interstitial O2 molecule in InGaZnO4 (amorphous, low density, 4.75 g/cm³), site bordering a void, geometry at charge 0: spin-triplet O2, one O without metal bonds, the other with d(O–Zn) = 2.45 Å / r2SCAN (remark: a learned potential made the glass; not checked against measurements, and a related check on crystals missed; one site in one model; in a larger cell the conduction band may take its electrons; includes a lasting rearrangement of the glass) / transition level ε(0/2−) measured down from the CBM 0.16 eV